Computed values

| compound | symmetry | system | method | remark | result |
|---|---|---|---|---|---|
| reconstructed alpha-cristobalite SiO$_{2}$(101) slab with NH$_{2}$, 0.6 HF per nm² adsorbed | - | removal of one surface atom as H2O(g), 1.63 nm² cell | rev-vdW-DF2//r²SCAN+rVV10 | not checked against measurements; an upper bound; the surface is metastable, as it has a lower form | removal energy at the easiest site found, with any ligands taken from the surface 4.00 eV |
| the reaction Ir(EtCp)(CO)2* → Ir(cyclo[C(CHCH3)CHCHCHCH])(CO)2* + H* on Ir(111) precovered with 5.6 CO per nm² | - | 1.61 nm² cell | harmonic transition-state theory on optB88-vdW//rev-vdW-DF2 | the same calculation in rev-vdW-DF2 missed its lab check on clean surfaces' barriers; any barrier to entering the layer is left out; may be too fast, as any rise to the separated fragments isn't counted | log10 γ (reaction probability per gas-phase collision with the surface, no blocking by the layer, 300 °C) 0.0 |
| bare cubic TaN(100), distorted | - | N atom (bonded to 3 Si, and to Ta of the surface) of intact adsorbed trisilylamine, coverage 0.65 per nm² | r²SCAN+rVV10 | the thin slab distorts; the surface is metastable, as it has a lower form; at best metastable, as a reacted form is lower; a bond of the surface opens | shortest N-Si bond distance 1.77 angstrom; max. N-Si bond distance 1.90 angstrom; N–Ta(surf) bond length 2.31 angstrom; perpendicular height above the outermost heavy atom of the adsorbate-free substrate 1.6 angstrom |
| reaction Al(N(CH3)2)2(CH3)* → Al(N(CH3)2)2* + CH3* on Al-terminated D023-ZrAl3(110) | - | - | rev-vdW-DF2 | this method missed its lab check; no saddle was found on the path | top of the proposed energy profile, referenced to the adsorbed reactant 0.50 eV; highest energy on the proposed pathway, relative to the vapor-phase reactant -2.31 eV |
| C | Fd-3m | Zn on C's site, net spin 2 μB at charge 0 and 1 μB at charge -1 | DFT-r2SCAN | the spin is unsure; such energies were too low in their lab check | vertical emission energy for recombination of a conduction band electron with the defect in charge state 0 2.69 eV; vertical defect-to-conduction-band transition energy, initial charge -1 2.93 eV; photon energy of vertical emission on hole capture at charge -1, if radiative 1.42 eV; vertical photoionization energy for hole emission from charge state 0 1.66 eV |
| HCOOH* dissociation to HCOO* + H* on Br/Mo(321) with 6.3 Br atoms/nm² | - | 1.11 nm² cell | harmonic transition-state theory on r²SCAN+rVV10//rev-vdW-DF2 | the same calculation in rev-vdW-DF2 missed its lab check on clean surfaces' barriers | log10 of the forward rate constant in s⁻¹ at 200 °C 10.4; log10 of the forward rate constant in s⁻¹ at 300 °C 11.0; log10 of the forward rate constant in s⁻¹ at 400 °C 11.4; log10 of the site-normalized backward rate constant in s⁻¹ at unit coverages, 300 °C 0.9 |
| one F atom on free-standing pristine graphene | - | at the transition state for passing through | r²SCAN+rVV10 | bonds of the sheet break open | perpendicular distance to the sheet mid-plane 0.26 angstrom; AIM atomic charge q(F) -0.70 e; magnetic moment on F within the projector augmented-wave sphere 0.00 Bohr magnetons; distance from the guest F to the nearest C atom in the sheet 1.38 angstrom; maximum displacement magnitude u$_{max}$ among sheet atoms 1.32 angstrom; E$_{def}$(sheet) 9.07 eV |
| fluorinated monoclinic HfO2(001), with 7.6 bridging F per nm² | - | F atom (in ClF2; bonded to Cl; F-Cl 1.65 Å) of reacted ClF3 (split into ClF2 (on O) and F (on Hf)), coverage 0.95 per nm² | HSE06 ΔSCF on r²SCAN+rVV10 geometries | not checked against measurements; one of several forms of this termination; the surface is metastable, as it has a lower form; other products may be lower; less sure, as electrons probably drifted into a level that the hole pulls down | F 1s core-level shift vs. the mean of the 3 F atoms bonded to Cl in gas-phase ClF$_{3}$ -0.35 eV |
| hexagonal Re (rhenium) | P6$_{3}$/mmc | vacancy-trapped nitrogen, N next to 5 Re | DFT-r2SCAN | - | closest N-Re contact 2.02 angstrom; distance from N to the nearest ideal Re lattice site (vacant) 1.85 angstrom |
| the reaction Rh(EtCp)(chd)* → Rh(EtCp)* + chd* on Rh(100) | - | chd: 1,3-cyclohexadiene | harmonic transition-state theory on r²SCAN+rVV10//rev-vdW-DF2 | the same calculation in rev-vdW-DF2 missed its lab check on barriers; the path may rise further; only an estimate, as no saddle converged | log10 of the forward rate constant in s⁻¹ at 200 °C 10.7; log10 of the forward rate constant in s⁻¹ at 300 °C 11.0; log10 of the forward rate constant in s⁻¹ at 400 °C 11.2; log10 of the site-normalized backward rate constant in s⁻¹ at unit coverages, 300 °C -13.6; log10 of the reactive uptake coefficient per gas-surface collision at T = 300 °C 0.0 |
| the aqueous cleavage of the Si-O bond of Si(OH)F2-OSiH3 (a cluster model of SiO2) by HF | - | 2 further explicit waters, etchant at 1 mol/L, associative path | ωB97M-V/SMD//B3LYP-D4 | this method missed its lab check | free energy of activation ΔG$_{act}$ (25 °C, max. rise from reactants or any prior minimum) 35.4 kJ mol⁻¹; log10 k (Eyring, per bond, k in s⁻¹, 25 °C, 1 M etchant) 6.6; log_10 of the per-bond second-order Eyring rate constant (M⁻¹ s⁻¹) at 25 °C in the dilute limit 6.6 |
| tetragonal Pt$_{2}$Si (diplatinum silicide) | I4/mmm | freestanding (112) thin film (t = 0.41 nm), 2 atomic layers, 300 K, current along [11-1] | PBEsol + non-self-consistent spin-orbit coupling on rescaled r²SCAN geometries | not checked against measurements | ballistic conductance per unit width at E − E$_{F}$ = -0.2 eV 3.95 G₀/nm; ballistic conductance per unit width at E − E$_{F}$ = -0.1 eV 4.31 G₀/nm; ballistic conductance per unit width at E − E$_{F}$ = +0.1 eV 4.87 G₀/nm; ballistic conductance per unit width at E − E$_{F}$ = +0.2 eV 5.28 G₀/nm |
| ordinary Ge-Ge bond with one extra H, near the interface of GeO$_{2}$ with Ge(001) | - | 1.1 Å into the Ge from interface 1 | DFT-r2SCAN | one site in one model; the passivant doesn't stay bonded at the defect; the defect moves or rebonds away from this site; includes a wider rearrangement of the stack; not checked against measurements | energy change on passivation, with atoms exchanged with H$_{2}$ molecules and the Fermi level at the centre of the germanium band gap (negative if energy is released) 0.01 eV |
| In-Ga-O in the amorphous phase (In:Ga at. ratio 1:2) | - | O atom (bonded to 1 In and 2 Ga; 3.13 Å from the defect) at interstitial H (charge -1; as a hydroxyl; nearest metals Ga at 2.4 Å, In at 2.7 Å, Ga at 2.8 Å, Ga at 3.1 Å and Ga at 3.2 Å) | HSE06 on r²SCAN geometries | such values missed their lab check; a learned potential made the glass; metals trap two of the electrons, and in HSE06 such forms are almost never as stable as charge +1; includes a lasting rearrangement of the glass | C_Q (e²qQ/h) of ¹⁷O 5.51 MHz |
| monoclinic zirconium(IV) oxide | - | Ti$_\text{Zr}$-Y$_\text{Zr}$ complex, charge 0, spin 1/2, about C1 symmetry, nucleus: Y with 7 O at 2.16 to 2.47 Å, part of the defect, 4.61 Å from the atom with the most spin | DFT-HSE06 | a lower, rearranged state exists | net unpaired spin inside the atomic Voronoi polyhedron 0.004 electrons; site-projected net spin of s character (PAW sphere) 0.001 electrons; site-projected net spin of p character (PAW sphere) 0.004 electrons; d contribution to the site's PAW-sphere spin magnetisation 0.002 electrons; f-orbital spin population in the atom's PAW sphere 0.001 electrons |
| bilayer of GaSe-type In2SSe (S-In-In-Se from the bottom) sliding from AbbA BaaB to AbbA CbbC stacking | - | sites lettered from the bottom, anions in capitals | rev-vdW-DF2 | not checked against measurements; sensitive to the choice of valence shells | interlayer binding energy (in AbbA CbbC stacking) 15.97 meV/Å²; barrier to slide out of AbbA CbbC stacking 22.16 meV per unit cell; sliding barrier per area (out of AbbA CbbC stacking) 1.634 meV/Å²; interlayer sliding barrier for sliding away from AbbA BaaB stacking 15.79 meV per unit cell; peak interlayer shear stress (out of AbbA CbbC stacking) 363 MPa |
| non-crystalline Al$_{3}$O$_{3}$N | - | one triplet O2 molecule, at one cell's lowest site, centred 2.18 Å from the nearest atom of the undisturbed glass, closest contact O to Al 2.16 Å | rev-vdW-DF2 on r²SCAN+rVV10 geometries | not checked against measurements; a learned potential made the glass; the search can miss sites where the gas takes an electron or reacts; the gas is partly an ion, which semilocal DFT favours; another electronic state may be lower | dissolution energy (referenced to the free gas, negative if favorable) 1.17 eV |
| polar Pca2_1 HfO$_{2}$(001) slab between the Ti faces of two TiN(111) electrodes shorted together | - | 8 cation planes thick, rock-salt TiN strained to fit the film, abrupt single-domain model, polarization counted from cubic fluorite, with 1/2 O removed and 1/2 N added for each outermost cation at its top interface, polarized away from the top interface | r²SCAN+rVV10 | not checked against measurements | out-of-plane internal field E$_{int}$ in the film (positive if parallel to the polarization) -1.5 MV/cm |
| In-Ga-Zn oxide (amorphous, 3:2:1 metal atomic ratio) | - | Ga atom (bonded to 4 O; 3.95 Å from the defect) at interstitial H (charge -1; as a hydroxyl; nearest metals Ga at 2.4 Å, In at 2.8 Å, Zn at 2.9 Å, Zn at 3.0 Å and Ga at 3.6 Å) | DFT-r2SCAN | such values missed their lab check; a learned potential made the glass; it may ionize in a larger cell; metals trap two of the electrons, and in HSE06 such forms are almost never as stable as charge +1; includes a lasting rearrangement of the glass | ⁷¹Ga quadrupole coupling C_Q (eQV_zz/h) 9.4 MHz; quadrupolar asymmetry parameter η$_{Q}$ 0.59 |
| 4H-SiC | P63mc | Sc on Si's site next to vanadium (V, which isn't a vacancy) on Si's site, on the quasi-cubic site of Si and the quasi-cubic site of Si, net spin 1 μB at charge -1 and 2 μB at charge -2 | DD-r²SCAN | the pair isn't bound at some charges; such values missed their lab check | vertical emission energy for recombination of a conduction band electron with the defect in charge state -1 0.31 eV; vertical defect-to-conduction-band transition energy, initial charge -2 1.13 eV; photon energy of vertical emission on hole capture at charge -2, if radiative 2.37 eV; vertical photoionization energy for hole emission from charge state -1 3.19 eV |
| reaction 4 Ti(CH3)Cl3(g) → Ti(s) + 3 TiCl4(g) + 4 CH3(g) | - | - | r²SCAN+rVV10//rev-vdW-DF2 | this method missed its lab check, putting depositions too far uphill | ΔE$_{elec}$ of reaction 6.87 eV; reaction Gibbs energy at 200 °C with all gaseous species at partial pressures of 1 bar 4.80 eV; reaction Gibbs energy at 300 °C with all gaseous species at partial pressures of 1 bar 4.43 eV; reaction Gibbs energy at 400 °C with all gaseous species at partial pressures of 1 bar 4.06 eV |
| In-Ga-Zn oxide (amorphous, 1:1:2 metal atomic ratio) | - | Ga atom (bonded to 5 O; 3.32 Å from the defect) at an O vacancy (charge +2; the missing O was bonded to 4 In; nearest metals In at 2.3 Å, In at 2.4 Å, In at 2.4 Å, Zn at 2.8 Å and In at 3.3 Å) | HSE06 on r²SCAN geometries | such values missed their lab check; a learned potential made the glass; includes a lasting rearrangement of the glass | ⁷¹Ga quadrupole coupling C_Q (eQV_zz/h) 17.0 MHz |
| monoclinic (P21/c) Hf0.5Zr0.5O2 with S on 1.56% of the anion sites | - | stress-free, one quasi-random Hf16Zr16O63S cell | DFT-r2SCAN | not checked against measurements | shortest lattice parameter of the pseudocubic cell 5.140 angstrom; intermediate pseudocubic lattice parameter 5.240 angstrom; largest of the three pseudocubic cell lengths 5.282 angstrom |
| missing arsenic atom near the interface of In$_{0.5}$Ga$_{0.5}$As coherently grown on InP(001) | - | 0.8 Å into the In0.5Ga0.5As from interface 1, at a site bonded to 1 Ga + 3 In | DFT-HSE06 | one site in one model; this method missed its lab check | isotropic hyperfine coupling constant A$_{iso}$ of the 115In nucleus with the most spin density, charge state 0 3745.0 MHz |